Simulation summary

Formula, Symmetry, Method, Result
RbHgMnBr5, C2/c, r2SCAN+U+rVV10, abs(C_Q) for Mn 9.98 MHz; frequency of the uppermost Mn NQR line 2.70 MHz
TmOsB4, Pbam, r2SCAN, elastic constant C44 173 GPa; elastic constant C55 186 GPa; elastic constant C66 236 GPa
AlBa₃Sb₃, Cmce, r2SCAN+rVV10, elastic constant C44 15.2 GPa; elastic constant C55 11.5 GPa; elastic constant C66 14.8 GPa
C₈H₁₀N₂O₇S, P1̄, r2SCAN+rVV10 shifted to the HSE06 gap, "refractive index at 589 nm in a direction 25° from the a axis 1.55; refractive index at 589 nm nearly normal to the ab plane 1.81; n (λ = 589 nm, E at 5° to b) 1.85"
Hf3NiPd3As4, Pm, r2SCAN, N(E_F) with SOC 0.09 per eV per atom
Pa₂ScNa₃Te₆, C2/m, r2SCAN+rVV10, volume 30 Å³ per atom
Cu₂CaSrH₆, C2/c, HSE06, calculated smallest direct gap 2.17 eV; calculated SOC-corrected band gap 2.01 eV
GdIrI6, C2, r2SCAN+rVV10, m_e* at 6° from [101] 0.93 m0; electron effective mass m_e* along the b direction 2.6 m0; m_e* at 6° from [101̄] 10 m0
RuMnTaTi, P4mm, r2SCAN, ruthenium 4d occupation number per atom 7.3; occupied Ru 4d band centre relative to E_F -3.21 eV
Zn₂TaTi₃, Pmmm, r2SCAN, G-modulus 52.9 GPa; E 139 GPa; Poisson's coefficient ν 0.31; ρ 7.80 g cm⁻³; hydrostatic bulk modulus 124 GPa; elastic anisotropy index Aᵁ 3.0
FeCu₂Ba₂O₆, C2/m, r2SCAN+U, volume 14 Å³ per atom
SrPdCu, Imma, r2SCAN, elastic constant C11 112 GPa; elastic constant C12 47.6 GPa; elastic constant C13 66.3 GPa; elastic constant C22 125 GPa; elastic constant C23 53.6 GPa; elastic constant C33 105 GPa
Cs2Cu2P6O18·8H2O, P-1, r2SCAN, bulk elastic modulus 24 GPa
GdYCF2, P3m1, r2SCAN, carbon 2p occupation number per atom 3.4; mean energy of the filled carbon 2p states measured from the valence band edge -0.62 eV; fluorine 2p occupation number per atom 5.6; mean energy of the filled fluorine 2p states measured from the valence band edge -6.60 eV
Sc₂Ba₂Si₂O, I4/mmm, r2SCAN+rVV10, abs(C_Q) for O 0.377 MHz; frequency of the uppermost O NQR line 0.113 MHz
Zn₅Au₅Y₂, Pmmm, r2SCAN, yttrium 4d occupation number per atom 2.3; occupied Y 4d band centre relative to E_F -2.61 eV; gold 5d occupation number per atom 9.7; occupied Au 5d band centre relative to E_F -5.15 eV; zinc 3d occupation number per atom 10; occupied Zn 3d band centre relative to E_F -7.67 eV